First-principles data

According to r2SCAN shifted to the HSE06 gap, AgNO3 (P21212) has a refractive index n along [100] at λ = 589 nm of 1.76, a refractive index along the b axis at 589 nm of 1.94 and a refractive index n in the crystallographic c direction at λ = 589 nm of 2.04. As measured, AgNO3 (Pbca) has a refractive index of 1.744 (293 K) and a refractive index of 1.729 (at 589 nm).

According to r2SCAN, monoclinic Sc-Zr-Mn compound ScZr2Mn9 (#5) has an average partial charge on scandium by Bader partitioning of 1.56 e, an average partial charge on zirconium by Bader partitioning of 1.23 e and an average partial charge on manganese by Bader partitioning of -0.45 e.

According to r2SCAN, trigonal plutonium zinc phosphide (PuZn2P2) (#164) has a 6d orbital population per Pu atom (occupied states) of 2.4, a 5f orbital population per Pu atom (occupied states) of 5.6, a centroid of the occupied Pu 5f PDOS (EF = 0) of -1.01 eV, a 3d orbital population per Zn atom (occupied states) of 10, a centroid of the occupied Zn 3d PDOS (EF = 0) of -8.37 eV and a 3p orbital population per P atom (occupied states) of 4.2.

At the r2SCAN+U+rVV10 level, tetragonal Pb2CuO2Cl2 (#139) shows an energy above the convex hull of 32 meV atom⁻¹, a D_calc of 7.69 g/cm3 and a formation energy with SOC of -1.115 eV/atom.

According to r2SCAN, orthorhombic Mg2AsN3 (#36) has a bulk modulus K of 141 GPa.

At the r2SCAN level, orthorhombic Ti-Nb-Pt compound Ti5NbPt6 (#65) shows a volume per atom of 15.5 A^3/atom.

At the r2SCAN level, monoclinic V-Rh-Pt compound VRh2Pt6 (#12) shows a V 3d projected DOS at the Fermi level (states/eV per V atom) of 1.01, a Rh 4d projected DOS at the Fermi level (states/eV per Rh atom) of 1.26 and a Pt 5d projected DOS at the Fermi level (states/eV per Pt atom) of 0.84.

According to r2SCAN, triclinic lutetium yttrium oxide (Lu3Y5O12) (#1) has a m*h (16° off [1−10]) of 3.7 m_0, a m* of holes at 14° from the normal to (001) of 4.3 m_0 and a m*h (10° off [110]) of 10 m_0.